Within SOGGA, a (110)-oriented surface of CdNaSbS3 in C2/c, No. 15 (film 8.5 angstroms in thickness) is found to have a VBM depth below vacuum of 4.70 eV. A (11-20)-oriented surface of MnLaSbO6 in P312, No. 149 (film 7.7 angstroms in thickness) was studied in r²SCAN, where its VBM depth below vacuum equals 6.36 eV. A (010)-oriented surface of NbYN2O in Pmc21, No. 26 (film 6.2 angstroms in thickness) was studied in HISS, where its VBM depth below vacuum equals 6.31 eV. Within HISS, a 2D form of Mn2TiS6 is found to have a VBM depth below vacuum of 6.28 eV. Within HSE06, the (11-20) surface of TiSiC2 in P3m1 (9.7 Å film) is found to have a VBM depth below vacuum of 4.59 eV. A (100)-oriented surface of ordered AlP0.4Sb0.6 in Imm2, No. 44 (film 6.2 angstroms in thickness) was studied in r²SCAN, where its VBM depth below vacuum equals 5.26 eV. The (10-10) surface of KN3 in R-3m (10.7 Å film) was studied in mBEEF, where its VBM depth below vacuum equals 4.18 eV. Within r2SCAN+D3(BJ), a 2D form of NiPSe3 in R-3, No. 148 (1L) (remark: not the ground state) is found to have a VBM depth below vacuum of 5.21 eV. A 2D form of Sn4HfSSe9 in Cm, No. 8 (1L) was studied in rev-vdW-DF2 (remark: doubtful), where its VBM depth below vacuum equals 5.97 eV. Within HISS, a 2D form of ZrS2I2 in P-1, No. 2 (3 ML) is found to have a VBM depth below vacuum of 6.90 eV. Within vdW-DF-cx, a (11-20)-oriented surface of CuYS2 in P3m1, No. 156 (film 3.9 angstroms in thickness) is found to have a VBM depth below vacuum of 4.88 eV. The (010) surface of CsKC2 in Pnma (8.8 Å film) was studied in PBEsol, where its VBM depth below vacuum equals 3.36 eV. Within HSE06, a 2D form of Mn2GeBr6 in C2/m, No. 12 (1L) is found to have a VBM depth below vacuum of 6.91 eV. Within HSE06, a (110)-oriented surface of La5As4Bi in I4/mmm, No. 139 (film 6.2 angstroms in thickness) is found to have a VBM depth below vacuum of 3.89 eV. Within LDA, a (110)-oriented surface of GeSi2 in I41/amd, No. 141 (d_slab = 12.4 Å, hydrogen termination) is found to have a VBM depth below vacuum of 4.83 eV. A (100)-oriented surface of GeSc2Te4 in I-4m2, No. 119 (film 5.8 angstroms in thickness) was studied in HSE06, where its VBM depth below vacuum equals 5.26 eV. Within HSE06, a (11-20)-oriented surface of AlIn4P4Sb in Cm, No. 8 (film 6.3 angstroms in thickness) is found to have a VBM depth below vacuum of 5.43 eV. A (10-11)-oriented surface of Ca2BaP2 in P-3m1, No. 164 (film 14.5 angstroms in thickness) was studied in HISS, where its VBM depth below vacuum equals 3.76 eV. Within HISS, a (110)-oriented surface of CaC4O4 in I41/amd, No. 141 (film 9.7 angstroms in thickness) is found to have a VBM depth below vacuum of 8.54 eV. A 2D form of Sn2CaS5 in Pmmn, No. 59 (1L) was studied in N12, where its VBM depth below vacuum equals 6.13 eV. Within HSE06, a (100)-oriented surface of Rb2GeBr2I2 in I4/mmm, No. 139 (film 13.6 angstroms in thickness) is found to have a VBM depth below vacuum of 5.44 eV. Within HSE06, a (100)-oriented surface of TiRb2Cl4Br2 in I4/mmm, No. 139 (film 10.7 angstroms in thickness) is found to have a VBM depth below vacuum of 7.53 eV. The (110) surface of La3AgO6 in P2/m (9.5 Å film) was studied in HSE06, where its VBM depth below vacuum equals 6.30 eV. The (010) surface of Hg3S2Se in Cmc21 (10.9 Å film) was studied in HSE06, where its VBM depth below vacuum equals 5.97 eV.